compound & space group & theory & bulk elastic modulus [GPa] \\
\hline
InAl3P4 & I-42m & DFT (r2SCAN) & 85 \\
BiTlCs2Se3 & P213 & r2SCAN+rVV10 & 11 \\
WTeO6 & R-3 & r2SCAN+U+rVV10 & 88 \\
Hf3NiAl8 & C2/m & DFT (r2SCAN) & 123 \\